crystal & symmetry & system & theory & remark & result \\
\hline
Sr/Ta co-doped orthorhombic Pbcn HfO$_{2}$ with 6.25% Sr and 12.5% Ta on the cation sites & - & fully relaxed, single Hf$_{26}$Ta$_{4}$Sr$_{2}$O$_{64}$ SQS & r²SCAN+rVV10 & - & effective coordination number around O 2.8; average bond length of O 2.070 angstrom \\
hydroxylated monoclinic HfO$_{2}$($\bar{1}$11) with terminal and bridging OH densities of 2.3 and 2.3 nm⁻² respectively & - & band of the Mo-O stretch of O bonded to three Hf and Mo (mixed with the symmetric Mo-F stretch of F bonded to Hf and Mo; one mode per cell) at the reacting site after the step O-H* + MoF6 → O-MoF5* + HF, 1.3 nm² supercell & DFT-PBEsol & other bonds also changed, which the equation doesn't show; the product may have lower forms & mean internuclear distance r of the bonds taking part in the stretch 2.025 angstrom \\
gaseous Ti(tBu)(OMe)3 & - & name: (tert-butyl)trimethoxotitanium & binary-encounter-Bethe (BEB) theory on Hartree-Fock orbitals with an ωB97M-V threshold & not checked against measurements & total electron-impact ionization cross section Q$_{ion}$(8 eV) 0.0140 Å²; total electron-impact ionization cross section Q$_{ion}$(10 eV) 0.387 Å²; total electron-impact ionization cross section Q$_{ion}$(12 eV) 0.744 Å²; total electron-impact ionization cross section Q$_{ion}$(15 eV) 2.78 Å²; total electron-impact ionization cross section Q$_{ion}$(20 eV) 8.05 Å²; total electron-impact ionization cross section Q$_{ion}$(30 eV) 16.7 Å² \\
amorphous InGaZnO_x (In/Ga/Zn molar ratio 2/1/1) & - & Ga atom (bonded to 5 O; 2.57 Å from the defect) at interstitial H (charge +1; as a hydroxyl; nearest metals Ga at 2.4 Å, Ga at 2.6 Å, Ga at 2.8 Å, In at 3.1 Å and Zn at 3.1 Å) & DFT-r2SCAN & such values missed their lab check; a learned potential made the glass & gallium-71 quadrupolar coupling C_Q 8.9 MHz; quadrupolar asymmetry parameter η$_{Q}$ 0.16 \\
NH$_{2}$/NH-terminated a-Si$_{3}$N$_{4}$ (4.3 NH$_{2}$ nm⁻², 4.3 NH nm⁻²) & - & C atom (in a molecule with no bond to the surface; bonded to 3 H and O) of intact adsorbed MeOH, θ = 0.86 nm⁻² & r²SCAN on r²SCAN+rVV10 geometries & one small patch, and a learned potential made the glass; the surface is metastable, as it has a lower form & Bader effective charge of carbon in the ground state 0.53 e; Bader charge of C with the core hole (hole charge included) -0.56 e; core-hole-induced increase in the adsorbate's Bader electron count (overestimates CT) 0.09 \\
decomposition of chemisorbed or physisorbed Hf(NH$_{2}$)I$_{4}$ to surface-bound Hf(NH$_{2}$)I$_{3}$ and I on Hf/N-terminated HfN(100) & - & - & RPBE//rev-vdW-DF2 & this method puts whole depositions too far uphill & reaction energy with each species adsorbed separately -0.88 eV \\
aqueous Si(OH)$_{3}$-OSi(OH)$_{2}$F + OH⁻ reaction (Si–O cleavage, SiO$_{2}$ cluster model) & - & explicit solvation by 3 further H2O, 1 mol dm⁻³ etchant, by an associative mechanism & r²SCAN-D4/SMD//B3LYP-D4 & this method missed its lab check; the change with temperature is unreliable & per-bond log10 TST rate (rate in s⁻¹) for 1 M etchant at T = 80 °C 3.8 \\
reaction NiCp(NO)(g) + 2 SiH3CH3(g) → NiSi2(s) + 3/4 CpH(g) + 5/8 C2H2(g) + HCN(g) + CO(g) + 41/8 H2(g) & - & - & RPBE//rev-vdW-DF2 & this method missed its lab check, putting depositions too far uphill & reaction energy without zero-point or thermal corrections 2.43 eV; free energy change of the reaction at 200 °C, 1 bar of each gas -1.49 eV; free energy change of the reaction at 300 °C, 1 bar of each gas -2.17 eV; free energy change of the reaction at 400 °C, 1 bar of each gas -2.86 eV \\
monoclinic O$_{2}$Zr & - & antimony replacing zirconium, μ$_{tot}$(q = 0) = 1 μB, μ$_{tot}$(q = -1) = 0 μB & DD-r²SCAN & one charge is never the lowest (negative U) & mass-weighted lattice relaxation ΔQ between the 0 and -1 charge states 2.39 amu^½ Å; maximum atomic displacement between charge states 0 and -1 0.20 angstrom \\
3C-CSi & - & boron replacing silicon complexed with oxygen replacing carbon, 3C polytype, charge +1, C3v symmetry, atom: the defect's B, with 3 C as neighbours & DFT-r2SCAN & - & largest wavenumber from the one-atom partial Hessian (rest of the lattice frozen) 753 cm-1; Einstein-oscillator wavenumber ν̃_E for one atom vibrating along its second-stiffest axis in an otherwise rigid lattice 752 cm-1; ν̃_E (softest axis, all other atoms fixed) 620 cm-1 \\
polar orthorhombic (Pca21) HfO2 with La on 6.25% of the cation sites and compensating vacancies on 1.56% of the O sites & - & (001) film at +3% biaxial strain, one quasi-random Hf30La2O63 cell, uniform polarization reversal with oxygen crossing the cation planes, through Pbcm & HSE06 on r²SCAN+rVV10 geometries & - & theoretical band gap (at the transition state) 4.62 eV \\
Si(100)-(2×1), with one H on each dimer atom & - & band of the Ru-C stretch of CH bonded to two C and Ru (mixed with the skeletal bend at CH bonded to two C and Ru; one mode per cell) at the reacting site after the step Si-H* + Ru(EtCp)(dmpd) → Si-Ru(EtCp)* + Hdmpd (dmpd = 2,4-dimethylpentadienyl), 1.2 nm² cell & rev-vdW-DF2 & not checked against measurements; the product may have lower forms & infrared band strength per cell for out-of-plane polarisation 0.4 km/mol \\
Zr(NEtMe)4 adsorbed on GaN(0001), with OH on three in four of the top Ga atoms and H2O on the rest & - & associative (non-dissociative) adsorption at 0.95 nm⁻² & RPBE-D3//r²SCAN+rVV10 & not checked against measurements; the slab has an unscreened polarization field; the surface is metastable, as it has a lower form; at best metastable, as a reacted form is lower in r2SCAN+rVV10 & E$_{ads}$ (negative for stable adsorption) -0.77 eV \\
amorphous ternary oxide containing indium and gallium in a mole ratio of 1 to 5 & - & O atom (bonded to 1 In and 2 Ga; 3.29 Å from the defect) at interstitial H (charge -1; as H on metal; nearest metals Ga at 1.6 Å, In at 2.1 Å, Ga at 3.0 Å, Ga at 3.0 Å and Ga at 3.3 Å) & DFT-r2SCAN & not checked against measurements; a learned potential made the glass; usually not the lowest form at this charge; without the cell's charged background, about 0.2 eV higher per unit of positive charge; with the core hole its sign may differ & O 1s BE shift (initial state only) vs. mean O BE of the defect-free film -0.28 eV; initial-state O 1s core-level shift (CLS) from the same atom's binding energy in the pristine structure -0.02 eV \\
the reaction Ni(CO)4* → Ni(CO)3* + CO* on Ni-terminated δ-Ni2Si(100) (axes b < a < c) precovered with 3.8 CO per nm² & - & 1.05 nm² cell & harmonic transition-state theory on optB88-vdW//rev-vdW-DF2 & the same calculation in rev-vdW-DF2 missed its lab check on clean surfaces' barriers; the layer rearranges into a higher form than its reference, and a lower one may exist; it may split as it lands; only an estimate, as no saddle converged; may be too fast, as any rise to the separated fragments isn't counted & log10(k$_{f}$/s⁻¹) at 200 °C 11.7; log10(k$_{f}$/s⁻¹) at 300 °C 11.8; log10(k$_{f}$/s⁻¹) at 400 °C 12.0 \\
wurtzite AlN & P6$_{3}$mc, no. 186 & manganese replacing aluminum, charge 0, spin 2, about C3v symmetry, nucleus: Al with 4 N at 1.88 to 1.91 Å, 3.09 Å from the atom with the most spin, mean of 3 alike & r²SCAN on HSE06 geometries & the isotropic part lacks core polarization & a$_{iso}$(²⁷Al) 5.99 MHz; axial part b of the aluminum-27 hyperfine interaction (A∥ = A$_{iso}$ + 2b) 0.78 MHz \\
bare alpha-MoO$_{3}$(010) & - & ligand transfer O* + POCl3 → O-POCl2* + Cl*, which hands Cl to a top Mo atom (originally bonded to 6 O), surface unit cell of 1.29 nm² & transition-state theory on RPBE//r²SCAN+rVV10 & not checked against measurements; the slab may be too thin & log10 of the reaction rate per free site (s⁻¹) from the gas at 1 Torr and 150 °C -36.3; log10 of the reaction rate per free site (s⁻¹) from the gas at 1 Torr and 250 °C -29.3; log10 of the reaction rate per free site (s⁻¹) from the gas at 1 Torr and 350 °C -24.5 \\
cubic O$_{3}$Y$_{2}$ & Ia$\bar{3}$, no. 206 & aluminum replacing yttrium complexed with an yttrium-site vacancy, charge-state-specific ground-state geometry & DFT-HSE06 & not checked against measurements & E$_{f}$(strained) − E$_{f}$(unstrained) for q = -3 at E$_{F}$ = E$_{VBM}$, hydrostatic ΔV/V$_{0}$ = -1.5% 61 meV; E$_{f}$(strained) − E$_{f}$(unstrained) for q = -3 at E$_{F}$ = E$_{VBM}$, hydrostatic ΔV/V$_{0}$ = +1.5% -81 meV; formation energy shift for q = -3 at E$_{F}$ = E$_{V}$ under -2% in-plane biaxial strain on (001), energetically preferred orientation -210 meV; formation energy shift for q = -3 at E$_{F}$ = E$_{V}$ under +2% in-plane biaxial strain on (001), energetically preferred orientation -490 meV; formation enthalpy change of the defect in charge state -3 with uniaxial loading along [110] to -1% strain, preferred orientation, Fermi energy at the valence-band edge -114 meV; formation enthalpy change of the defect in charge state -3 with uniaxial loading along [110] to +1% strain, preferred orientation, Fermi energy at the valence-band edge -168 meV \\
Ge(111) covered by 1 ML F (one per top Ge atom) & - & etch step (*Ge)GeF3 + HCl(g) → *GeH + GeClF3(g) (HCl breaking the last Ge-Ge back bond; once the site has reacted with 2 F2), surface unit cell of 1.25 nm² & RPBE//r²SCAN+rVV10 & not checked against measurements; a better way to the gas may need less; an adsorbed atom starts beneath the surface; other bonds change too & product desorption energy -0.23 eV \\
ZB AsGa & - & selenium replacing arsenic complexed with an arsenic-site vacancy, spin magnetic moments of 1 and 0 μB in charge states -1 and -2, respectively, metastable in charge state -1 & DFT-r2SCAN & one charge is never the lowest (negative U); the same atoms are lower as another defect; it has rearranged away from the named sites & mass-weighted lattice relaxation ΔQ between the -1 and -2 charge states 1.60 amu^½ Å; maximum atomic displacement between charge states -1 and -2 0.09 angstrom \\
gas-phase ligand exchange between ScBr$_{3}$ and Ga(CH$_{3}$)$_{3}$ to form Sc(CH$_{3}$)Br$_{2}$ and Ga(CH$_{3}$)$_{2}$Br & - & - & ωB97X-D3(BJ) & - & length of the newly formed Sc–C bond in the first product 2.13 angstrom; first-product Mayer bond order for the newly created Sc–C bond 1.09; Hirshfeld charge of Sc in the first product 0.67 e; d(Ga–Br) of the new bond in the second product 2.31 angstrom; Mayer bond order of the new Ga-Br bond in the second product 1.02; partial atomic charge of gallium in the second product (Hirshfeld method) 0.50 e \\
orthorhombic Hf0.5Zr0.5O2(100) on amorphous SiO2 & - & O atom (bonded to 2 Si at 1.65 to 1.86 Å, 1 La at 2.46 Å and 1 Hf at 2.58 Å; bonded to the added La; 0.5 Å into the amorphous SiO2 from the interface) at an O vacancy with 2 La in place of Hf and Zr beside it (charge -2; 0.8 Å into the orthorhombic Hf0.5Zr0.5O2 from the interface) in a stack & HSE06 ΔSCF & atoms' shifts narrowly missed their lab check; one small model of the interface; the alloy is an ordered stand-in; includes this model's interface dipole & ΔE$_{B}$(O 1s) relative to the mean defect-free o-Hf$_{0.5}$Zr$_{0.5}$O$_{2}$ line 0.84 eV \\
shorted capacitor of polar (Pca21) Hf0.5Zr0.5O2 (001) on Ti-ended TiN(111) and under Ir(111) & - & 8 cation planes thick, ordered alloy, rock-salt TiN and fcc Ir strained to fit the film, abrupt single-domain model, polarization counted from cubic fluorite, at the bottom electrode & LDA on r²SCAN+rVV10 geometries & the same calculation in r2SCAN+rVV10 missed its lab check; the top electrode is strained by up to 6.9%; includes any change in the interface's bonding & Δφ$_{Bn}$ on switching P from pointing toward the electrode to pointing away from it 0.58 eV \\
the aqueous cleavage of the Si-C bond of Si(OSiH3)(OH)2-CH3 (a cluster model of a low-k organosilicate) by H3PO4 & - & 3 further explicit waters, etchant at 1 mol/L, direct path with no adduct & LC-ωPBE-D3(BJ)/SMD//B3LYP-D4 & this method missed its lab check; the change with temperature is unreliable; a lower path may exist & per-bond log10 TST rate (rate in s⁻¹) for 1 M etchant at T = 80 °C -15.4; per-bond log10 TST rate (rate in s⁻¹) for 1 M etchant at T = 160 °C -12.1 \\
polar Pca2₁ HfO$_{2}$ containing Sc on 12.5% of cation sites together with compensating O-site vacancies on 3.12% of O sites & - & (111)-oriented film at +2% biaxial strain, single Hf$_{28}$Sc$_{4}$O$_{62}$ special quasirandom structure, lowest unconstrained polarization-switching path found for 32 formula units & DFT (LDA) & not checked against measurements; the path passes a structure below both polar states & ΔE$_{sw}$ (switching barrier) 7.9 meV per formula unit \\
Ga/TiN(111) (single adatom, 1 ML NH adsorbed at next-layer N sites) & - & - & transition-state theory on r²SCAN+rVV10 & this method missed its lab check on barriers; an idealized termination; the prefactor is assumed, and may be tenfold off & single-path hopping rate in the most favourable direction at 25 °C 1.7e+06 s⁻¹; single-path hopping rate in the most favourable direction at 100 °C 4.5e+07 s⁻¹; single-path hopping rate in the most favourable direction at 250 °C 2e+09 s⁻¹; single-path hopping rate in the most favourable direction at 400 °C 1.7e+10 s⁻¹ \\
SiH$_{2}$I$_{2}$ adsorbed on hydroxylated wurtzite ZnO(0001) with 5.6 bridging OH per nm² & - & coverage 0.92 per nm², reacted: split into SiH2 (on O) and 2 × I (on Zn), 2 I-Si bonds opened & rev-vdW-DF2//r²SCAN+rVV10 & not checked against measurements; the slab has an unscreened polarization field; other products may be lower & reactive chemisorption energy, gas-phase reference (negative = exothermic) -5.05 eV \\
α-Al$_{2}$O$_{3}$ & - & zinc replacing aluminum complexed with interstitial hydrogen, charge +2, spin 1, about C1 symmetry, nucleus: Al with 6 O at 1.83 to 2.02 Å, 2.0 Å from the atom with the most spin & r²SCAN on HSE06 geometries & - & e²qQ/h of ²⁷Al 5.35 MHz; site spin magnetisation (Voronoi-cell integration) -0.011 electrons \\
amorphous ternary oxide containing gallium and zinc in a mole ratio of 1 to 1 & - & O atom (neighbours Ga at 1.91 Å (which has 5 O), Zn at 2.01 Å (5 O), Zn at 2.06 Å (4 O), Zn at 2.07 Å (4 O); 2.72 Å from the defect) at an O vacancy (charge 0; the missing O was bonded to 2 Ga and 1 Zn; nearest metals Ga at 1.5 Å, Ga at 1.6 Å, Zn at 2.3 Å, Zn at 3.3 Å and Ga at 3.6 Å) & r²SCAN ΔSCF & not checked against measurements; a learned potential made the glass & O 1s binding energy relative to the average for oxygen in the defect-free film -0.46 eV \\
gallium substituting for silicon near the interface of amorphous SiO$_{2}$ on amorphous InGaZnO$_{4}$ & - & layer: amorphous SiO$_{2}$, distance from interface 1: 1.9 Å, bonded atoms: 4 O & HISS & one site in one model; the same calculation in HSE06 missed its lab check & E(0/-1) − E$_{V}$, with E$_{V}$ of amorphous InGaZnO$_{4}$ 2.16 eV \\
aqueous oxidation of the Ge-Ge bond of Ge(OH)2-Ge on an edge of a ten-atom cage cut from germanium and capped with H, as on a (100) face (a cluster model of germanium) by HO2⁻ & - & reactants plus 3 explicit H2O, etchant conc. 1 M, multistep oxidative route & PBE0-D3(BJ)/SMD//B3LYP-D4 & this method missed its lab check; ωB97M-V's barriers for Ge and SiGe are far above those from measured etch rates & Δ‡G at 25 °C (greatest increase from the reactants or any preceding local minimum) 56.3 kJ mol⁻¹; per-bond log10 TST rate (rate in s⁻¹) for 1 M etchant at T = 25 °C 2.9 \\
strained H:Si(001)-2×1 (ε$_{∥}$ = +1.5%) & - & neutral Sb atom on Si's site, 2.44 nm² surface cell & HSE06-D3(BJ)//r²SCAN+rVV10 & its k-points omit Γ, so the gap may be too wide & theoretical gap of the thin slab with its surface states (with Sb in the top atomic layer, without that site's H) 1.68 eV; highest occupied level of the slab (with Sb in the top atomic layer, without that site's H, relative to vacuum) -5.26 eV; lowest unoccupied level of the slab (with Sb in the top atomic layer, without that site's H, relative to vacuum) -3.58 eV \\